{"compound": "amorphous HfO2 with 6.7 OH/nm²", "system": "reaction [C5H7O2]* + Hf(NEtMe)4 → NEtMe* + [C5H7O2]Hf(NEtMe)3* (Hf(NEtMe)4 = tetrakis(ethylmethylamido)hafnium) at a full inhibitor layer of acetylacetone (enol) (bound by Hacac + OH* → C5H7O2* + H2O; 3.3 per nm²), less one molecule per cell,, 1.19 nm² cell, gas at 10 Pa", "method": "transition-state theory on ωB97M-V//r²SCAN+rVV10", "remark": "not checked against measurements; crowded by its periodic images; from a constrained structure, not a true saddle; one patch of a glass that a learned potential made; other bonds change too; with estimated vibrations", "log10 of the net rate per site in s⁻¹, ignoring competing reactions (350 °C)": -19.2}
{"compound": "bare tungsten(110)", "system": "MoCl5 adsorbed on a full inhibitor layer of butanoic acid (bound by nPrCOOH → C4H7O* + O* + ½ H2; 4.0 per nm²), less one molecule per cell,, 1.48 nm² cell", "method": "r²SCAN+rVV10", "shortest distance from the molecule's Mo to the surface's W [Å]": 2.92}
{"compound": "amorphous SiO2 with 4.1 F per nm²", "system": "reaction MoOCl4 → MoOCl4* (with its Mo=O added across a bond of the surface's Si, which opens), 1.45 nm² cell", "method": "HSE06-D3(BJ)//r²SCAN+rVV10", "remark": "not checked against measurements; one patch of a glass that a learned potential made; the slab has a lower form", "reaction energy (from the separated reactants to the adsorbed products) [eV]": 0.06}
{"compound": "clean TiN(100) surface", "system": "reaction Ru(cymene)(chd) → Ru(cymene)* + chd* (Ru(cymene)(chd) = (1,3-cyclohexadiene)(p-cymene)ruthenium) at a full inhibitor layer of butanethiol (bound by BuSH → C4H9S* + ½ H2; 5.6 per nm²), less one molecule per cell,, 1.78 nm² cell", "method": "optB88-vdW//r²SCAN+rVV10", "remark": "not checked against measurements; from a constrained structure, not a true saddle; the reference layer relaxed to a lower form", "transition-state energy (relative to the separated reactants) [eV]": 7.84, "activation barrier (from the adsorbed state) [eV]": 8.78}
{"compound": "bare copper(111)", "system": "bis(ethylcyclopentadienyl)ruthenium adsorbed on a full inhibitor layer of octylphosphonic acid (bound by OctPO3H2 → PC8H18O3* + ½ H2; 5.4 per nm²), less one molecule per cell,, 1.48 nm² cell, gas at 10 Pa", "method": "transition-state theory on r²SCAN+rVV10", "remark": "not checked against measurements; the reference layer relaxed to a lower form; with estimated vibrations", "log10 of the equilibrium fractional coverage by the intact molecule, ignoring reactions (250 °C)": -10.3}
{"compound": "amorphous MoO3 with 4.1 OH/nm² (model of the native oxide on Mo)", "system": "reaction Ru(tmm)(CO)3 → Ru(tmm)(CO)2* + CO (Ru(tmm)(CO)3 = tricarbonyl(trimethylenemethane)ruthenium) at a full inhibitor layer of aniline (bound by aniline + OH* → C6H6N* + H2O; 2.7 per nm²), 1.46 nm² cell", "method": "r²SCAN+rVV10", "remark": "not checked against measurements; from a constrained structure, not a true saddle; one patch of a glass that a learned potential made", "transition-state energy (relative to the separated reactants) [eV]": 1.08, "activation barrier (from the adsorbed state) [eV]": 1.86, "shift of the transition-state energy by the inhibitor (inhibited less uninhibited surface, each at its best site) [eV]": 0.29}
{"compound": "Si(100)-(2×1), with one NH2 and one H on each dimer, and every NH2 on the same side of the row", "system": "reaction N-H* + HfCl4 → N-HfCl3* + HCl, 1.18 nm² cell", "method": "optB88-vdW//r²SCAN+rVV10", "remark": "not checked against measurements; the adsorbed by-product has given its proton to another atom", "reaction energy (from the separated reactants to the adsorbed products) [eV]": -0.77, "desorption energy of the gaseous product [eV]": 1.14}
{"compound": "disordered RuO2 layer on Ru(0001), with 3.8 OH per nm² (a model of ruthenium's native oxide)", "system": "reaction Hf(NEtMe)4 → C12H31HfN4* + H* (by C-H scission; Hf(NEtMe)4 = tetrakis(ethylmethylamido)hafnium), 1.57 nm² cell", "method": "optB88-vdW//r²SCAN+rVV10", "remark": "r2SCAN+rVV10 missed its lab check on barriers; a structure isn't fully relaxed; its electronic state is in doubt; one patch of a glass that a learned potential made", "transition-state energy (relative to the separated reactants) [eV]": -2.41}